Calculated properties

formula; system; functional; normal traction at 30% strain [GPa]
Mo substituting for Cu at the Σ5 (210)[001] symmetric tilt grain boundary in fcc Cu; one Mo atom per 0.14 nm² of boundary, pulled along its normal at 0 K with the lateral lattice held, 30-site bicrystal 3.6 Å across at its narrowest with boundaries 12 Å apart, strain counted from the clean bicrystal's length, tension positive; DFT (PBEsol); 23.0